* Ba3Zn9Al2 in Immm, No. 71: r2SCAN meta-GGA elastic constant (C11) 80.6 GPa, elastic constant (C12) 35.8 GPa, elastic constant (C13) 29.6 GPa, elastic constant (C22) 67.4 GPa, elastic constant (C23) 34.4 GPa, elastic constant (C33) 35.3 GPa
* Rb3Pb2USe6 in C2/m, No. 12: r2SCAN+rVV10 distance to the next valence band of its spin 0.05 eV
* HfCoIrZn in F-43m, No. 216: r2SCAN meta-GGA formation energy -0.53 eV/atom
* FeV2O6 in C2/m, No. 12: r2SCAN+U nearest neighbours (V–O) 1.66 Å, nearest neighbours (Fe–O) 2.00 Å
* Ga2AlSn in R-3m, No. 166: r2SCAN meta-GGA electrons per atom (filled shells, Ga 4s) 1.2, band centre from the Fermi level (filled shells, Ga 4s) -5.59 eV, electrons per atom (filled shells, Ga 4p) 1.9, band centre from the Fermi level (filled shells, Ga 4p) -3.80 eV, electrons per atom (filled shells, Al 3p) 1.9, band centre from the Fermi level (filled shells, Al 3p) -4.80 eV
* Pd3AuTe8 in C2/m, No. 12: r2SCAN+rVV10 interband ε2 (0.5 eV) 101, interband ε2 (0.75 eV) 65, interband ε2 (1 eV) 54, interband ε2 (1.25 eV) 52, interband ε2 (1.5 eV) 44, interband ε2 (2 eV) 17
* Li5MnI8 in Cmmm: r2SCAN+U+rVV10 states at the Fermi level per eV per atom of its element (Mn 3d) 0.35, states at the Fermi level per eV per atom of its element (I 5p) 0.45
* Sr6PdZn in P-31c, No. 163: r2SCAN meta-GGA electrons per atom (filled shells, Pd 4d) 9.8, band centre from the Fermi level (filled shells, Pd 4d) -3.10 eV, electrons per atom (filled shells, Zn 3d) 10, band centre from the Fermi level (filled shells, Zn 3d) -7.53 eV
* VFeAl12 in Amm2: r2SCAN meta-GGA net magnetic moment 0.00 μB/atom
* Ca2Pd2Au5In in P4/mbm, No. 127: r2SCAN meta-GGA permittivity at 633 nm (ε1) -10, permittivity at 633 nm (ε2) 11
* RbNaIrCl6 in P312, No. 149: r2SCAN+rVV10 nearest neighbours (Ir–Cl) 2.33 Å, nearest neighbours (Na–Cl) 2.75 Å, nearest neighbours (Rb–Cl) 3.22 Å
* NbFe8Al3 in P3m1, No. 156: r2SCAN meta-GGA net magnetic moment 1.40 μB/atom
* BaLa3Se4 in P6_3/mmc, No. 194: r2SCAN+rVV10 plasma frequency 3.44 eV, rms Fermi velocity 5.13 ×10⁵ m/s, resistivity times mean free path 22.7 ×10⁻¹⁶ Ω m², lowest plasma frequency 2.60 eV, highest plasma frequency 3.79 eV, resistivity times mean free path along best axis 19.1 ×10⁻¹⁶ Ω m²
* Al2TeSe2 in I41md: r2SCAN + spin-orbit coupling valence spin splitting 0.00 meV, conduction spin splitting 0.00 meV, conduction spin splitting coefficient α 0.11 eV Å
* KTl2BiBr6 in R3: r2SCAN+rVV10 shifted to the HSE06 gap refractive index at long wavelengths 2.04, electronic permittivity 4.15, refractive index at 589 nm 2.13, birefringence at long wavelengths 0.035, birefringence at 589 nm 0.040, Abbe number 15
* ZrNi4Sn in F-43m: r2SCAN meta-GGA reflectance (450 nm) 61 %, reflectance (550 nm) 59 %, reflectance (633 nm) 57 %, reflectance (650 nm) 57 %
* Ca3Ag8Ga3 in Immm, No. 71: r2SCAN meta-GGA mean Bader basin volume (Ca) 14.7 Å³, mean Bader basin volume (Ag) 23.7 Å³, mean Bader basin volume (Ga) 19.4 Å³
* Ti2TaO6 in P4_2nm, No. 102: r2SCAN+U shear modulus 107 GPa, Young's modulus 277 GPa, Poisson ratio 0.30, density 6.21 g/cm³, hydrostatic bulk modulus 228 GPa, universal anisotropy index 1.2
* MgAg2In2 in P-3m1, No. 164: r2SCAN meta-GGA interband ε2 (0.5 eV) 15, interband ε2 (0.75 eV) 9.9, interband ε2 (1 eV) 21, interband ε2 (1.25 eV) 23, interband ε2 (1.5 eV) 29, interband ε2 (2 eV) 41
* TlNiO3 in Pnma, No. 62: r2SCAN+U wavelength (dip in reflectance) 520 nm, reflectance (dip in reflectance) 22 %
* Ti10Ge3Sb3 in P-62m, No. 189: r2SCAN meta-GGA net spin moment (with spin-orbit coupling) 1.56 μB per formula unit
* Rb2SbBrCl6 in P-1, No. 2, antimony-121 Mössbauer spectra: r2SCAN+rVV10 isomer shift against InSb (Sb) 3.42 mm/s, quadrupole coupling (Sb) -2.74 mm/s, field gradient Vzz (Sb) 6.25 ×10²¹ V/m², field gradient's asymmetry (Sb) 0.14
* C12H8N2NaO8P in P-1: r2SCAN+rVV10 shear modulus 9.5 GPa, Young's modulus 24.7 GPa, Poisson ratio 0.30, density 1.86 g/cm³, hydrostatic bulk modulus 18.7 GPa, universal anisotropy index 5.9
* CrCoRuGa in F-43m, No. 216: r2SCAN meta-GGA nearest neighbours (Co–Ga) 2.54 Å, nearest neighbours (Cr–Co) 2.54 Å, nearest neighbours (Cr–Ru) 2.54 Å